LuVO3 (Pnma); vdW-DF2; near-Fermi-level density of states (DOS, window half-width ≈ 0.4 eV) 0.471 states/eV per atom; electron spin polarization in an energy window around E$_F$ 99.97 %; maximum site-projected spin moment 1.766 μ_B [experiment: ordered moment = 1.18 μB (distorted perovskite, for V, 4.2 K, neutron diffraction)]
TiNb$_3$C$_2$N$_2$ (No. 160); HSE12; near-Fermi-level density of states (DOS, window half-width ≈ 0.4 eV) 0.228 states/eV per atom
YV$_2$Pd$_9$ (No. 123), Y$_{\mathrm{V}}^{×}$ defect, 24-site supercell; DFT (r2SCAN); near-Fermi-level density of states (DOS, window half-width ≈ 0.4 eV) 0.581 states/eV per atom; maximum site-projected spin moment 1.491 μ_B
inverse Heusler Fe$_2$CoGe, Zr$_{\mathrm{Co}}$ defect, sublattice concentration 1/8; OFR2; near-Fermi-level density of states (DOS, window half-width ≈ 0.4 eV) 0.562 states/eV per atom; electron spin polarization in an energy window around E$_F$ -10.67 %; maximum site-projected spin moment 2.734 μ_B
BaIrPtO6 (P312); DFT-PBEsol; near-Fermi-level density of states (DOS, window half-width ≈ 0.4 eV) 0.504 states/eV per atom; electron spin polarization in an energy window around E$_F$ -1.78 %; maximum site-projected spin moment 0.775 μ_B
MnAl3 (I4/mmm), Zn substituting for Al (site 1 of 2), 1 in 27; DFT (r2SCAN) (remark: doubtful: the average over energy may be far from the value at the Fermi level itself, and can even change the other way); near-Fermi-level density of states (DOS, window half-width ≈ 0.4 eV) 0.261 states/eV per atom; electron spin polarization in an energy window around E$_F$ 22.72 %
NbSnPtS$_6$ (No. 156), Vac$_{\mathrm{S}}^{×}$ defect (site 2 of 6), 36-site supercell; hybrid DFT (HSE06); near-Fermi-level density of states (DOS, window half-width ≈ 0.4 eV) 0.191 states/eV per atom
MoW$_2$O$_8$ (No. 38), N$_{\mathrm{O}}$ defect (site 2 of 6), dopant: N, 6.25%; DFT (LDA); near-Fermi-level density of states (DOS, window half-width ≈ 0.4 eV) 0.209 states/eV per atom
Pt$_4$PdS$_8$ (No. 166), Pd$_{\mathrm{i}}^{×}$ defect, 26-site supercell; r2SCAN-L; near-Fermi-level density of states (DOS, window half-width ≈ 0.4 eV) 0.351 states/eV per atom
ScAuGa (No. 187); AM05; near-Fermi-level density of states (DOS, window half-width ≈ 0.4 eV) 0.521 states/eV per atom
Y$_6$AsSb$_5$ (No. 12); DFT (r2SCAN); near-Fermi-level density of states (DOS, window half-width ≈ 0.4 eV) 0.120 states/eV per atom
BaIrPtGa$_2$ (No. 129), Pt$_{\mathrm{Ir}}^{×}$ defect, 30-site supercell; HSEsol; near-Fermi-level density of states (DOS, window half-width ≈ 0.4 eV) 0.358 states/eV per atom
MgIrGe (No. 129), Cu$_{\mathrm{Ir}}$ defect, sublattice concentration 1/8; DFT (LDA); near-Fermi-level density of states (DOS, window half-width ≈ 0.4 eV) 0.434 states/eV per atom
Ti3Sn (Pm-3m); vdW-DF-C09; near-Fermi-level density of states (DOS, window half-width ≈ 0.4 eV) 1.500 states/eV per atom
La$_4$InSnGe$_4$ (No. 83); DFT-PBEsol; near-Fermi-level density of states (DOS, window half-width ≈ 0.4 eV) 0.455 states/eV per atom
CaNi$_2$Ga (No. 194), Ni$_{\mathrm{Ga}}^{×}$ defect, 32-site supercell; revTPSS; near-Fermi-level density of states (DOS, window half-width ≈ 0.4 eV) 0.674 states/eV per atom
B1 cadmium telluride; rMS-RPBEl; near-Fermi-level density of states (DOS, window half-width ≈ 0.4 eV) 0.493 states/eV per atom
Zr3AlC2 MAX phase (P63/mmc), Si substituting for C, 1 in 16; HSE12s; near-Fermi-level density of states (DOS, window half-width ≈ 0.4 eV) 0.231 states/eV per atom
Pt$_8$In$_2$P (No. 65), Ge$_{\mathrm{In}}$ defect, sublattice concentration 1/6; HISS; near-Fermi-level density of states (DOS, window half-width ≈ 0.4 eV) 0.283 states/eV per atom
Y$_3$Rh$_2$AuZn$_3$ (No. 157); WC; near-Fermi-level density of states (DOS, window half-width ≈ 0.4 eV) 0.582 states/eV per atom
ZrTaW$_{14}$ (No. 65); r2SCAN+SOC; near-Fermi-level density of states (DOS, window half-width ≈ 0.4 eV) 0.368 states/eV per atom
Mg$_{14}$NbGa (No. 187), O$_{\mathrm{i}}^{×}$ defect, 32-site supercell; AM05; near-Fermi-level density of states (DOS, window half-width ≈ 0.4 eV) 0.438 states/eV per atom
MnFe$_{14}$Ga (No. 65), Vac$_{\mathrm{Fe}}^{×}$ defect (site 6 of 6), 32-site supercell; DFT (r2SCAN); near-Fermi-level density of states (DOS, window half-width ≈ 0.4 eV) 0.730 states/eV per atom; electron spin polarization in an energy window around E$_F$ -54.82 %; net spin magnetization integrated over the cell 77.68 μ_B; maximum site-projected spin moment 3.453 μ_B
MgCuIn4 (I4/mcm), Ag substituting for Mg, 1 in 4; HSE03 (remark: doubtful); near-Fermi-level density of states (DOS, window half-width ≈ 0.4 eV) 0.304 states/eV per atom
SrNi$_3$Si$_2$ (No. 194), Ni$_{\mathrm{Si}}^{×}$ defect, 36-site supercell; HSE12s; near-Fermi-level density of states (DOS, window half-width ≈ 0.4 eV) 0.369 states/eV per atom
VNiGe (No. 62); GAM; near-Fermi-level density of states (DOS, window half-width ≈ 0.4 eV) 0.803 states/eV per atom
SrRhGe$_3$ (No. 107), Vac$_{\mathrm{Ge}}^{×}$ defect (4-fold site), 25-site supercell; DFT-PBEsol; near-Fermi-level density of states (DOS, window half-width ≈ 0.4 eV) 0.430 states/eV per atom
NiAs-type scandium monotelluride, Mo$_{\mathrm{Sc}}$ defect, sublattice concentration 1/24; hybrid DFT (HSE06); near-Fermi-level density of states (DOS, window half-width ≈ 0.4 eV) 0.520 states/eV per atom
ZrTi$_5$C$_6$ (No. 164), N$_{\mathrm{C}}$ defect (site 1 of 3), sublattice concentration 1/24; HSEsol; near-Fermi-level density of states (DOS, window half-width ≈ 0.4 eV) 0.110 states/eV per atom
La$_8$AsTe$_4$S$_3$ (No. 166), Te$_{\mathrm{S}}^{×}$ defect, 32-site supercell; DFT (r2SCAN); near-Fermi-level density of states (DOS, window half-width ≈ 0.4 eV) 0.472 states/eV per atom
Y5NiPb3 (P63/mcm), neutral Ni vacancy, 36-atom cell; DFT-PBEsol; near-Fermi-level density of states (DOS, window half-width ≈ 0.4 eV) 0.747 states/eV per atom
Ni$_5$InTe (No. 123), H$_{\mathrm{i}}^{×}$ defect, 28-site supercell; hybrid DFT (HSE06); near-Fermi-level density of states (DOS, window half-width ≈ 0.4 eV) 0.400 states/eV per atom